Crystal  Case  Theory  Remark  EB(C 1s) (adsorbate-free surface E_vac = 0, calibrated to one experimental line) [eV]
bare β-Si3N4(0001)  C atom (bonded to 2 H, C and Al, and to Si of the surface) of intact adsorbed AlEt3, coverage 0.67 per nm²  HSE06 ΔSCF on r2SCAN+rVV10 geometries  its lab check passed, but had no case like this; the surface is metastable, as it has a lower form; at best metastable, as a reacted form is lower  290.52
(101) surface of α-cristobalite SiO2 bearing 2.4 trimethylsiloxy and 2.4 OH groups per square nanometer  C atom (in C5H5F3O2; bonded to H and 2 C) of reacted trifluoroacetylacetone (enol) (turned into C6H8F3O2 (with CH3 from the slab, on Si)), adsorbate coverage of 0.61 per nm²  HSE06 ΔSCF on r2SCAN+rVV10 geometries  its lab check passed, but had no case like this; one of several forms of this termination; other products may be lower  289.04